DFT results

## Lu5Ir2 (C2/c, #15)
PBEsol results
formation enthalpy: -0.65 eV atom⁻¹

## Pu2Pd2In (P4/mbm, #127)
PET-OMat-S (machine-learned potential) results
remark: not the ground state
formation enthalpy: -0.56 eV atom⁻¹

## HfNiAl (P-62m)
PET-OMat-S (machine-learned potential) results
formation enthalpy: -0.64 eV atom⁻¹

## Rb2CuAuCl6 (I4/mmm, #139)
HSE06 results
formation enthalpy: -1.15 eV atom⁻¹

## Sc2TiZn3 (P4/mmm, #123)
PET-MAD-S 1.6 (machine-learned potential) results
formation enthalpy: -0.34 eV atom⁻¹

## Sb6S4Te5 (Cm)
mBEEF results
remark: doubtful: it includes the strain energy of another functional's geometry
formation enthalpy: -0.11 eV atom⁻¹

## Ta2MnRu (P4/mmm, #123)
r2SCAN results
remark: doubtful: it includes the strain energy of another functional's geometry
formation enthalpy: -0.25 eV atom⁻¹

## In3P2As (P63mc, #186)
mBEEF results
remark: doubtful: it includes the strain energy of another functional's geometry
formation enthalpy: -0.30 eV atom⁻¹

## Ti5In4 (I4/mmm, #139)
HSE06 results
remark: doubtful: it includes the strain energy of another functional's geometry
formation enthalpy: -0.15 eV atom⁻¹

## Pd3Te4 (Fd-3m, #227)
HSE06 results
formation enthalpy: -0.42 eV atom⁻¹

## Y2Sc8AlGaN12 (Cm, #8)
PET-OMat-S+D3(BJ) (machine-learned potential) results
formation enthalpy: -1.82 eV atom⁻¹

## IrPtTe6 (R-3, #148)
OFR2 results
remark: doubtful: it includes the strain energy of another functional's geometry
formation enthalpy: -0.23 eV atom⁻¹